With r2SCAN, we obtain for CrY2N in R-3m a V/N of 20.4 Å^3/atom.